DFT results

At the r²SCAN+rVV10 level, TiMoO10P2 [P4/n, no. 85] shows a shear modulus G of 65 GPa and a Young modulus of 149 GPa.